Compound; Space group; Theory; Remark; Highest Γ-point phonon frequency [1/cm]
NaCaLaF6; P3; PET-MAD-S 1.6 (machine-learned potential); without LO-TO splitting; 407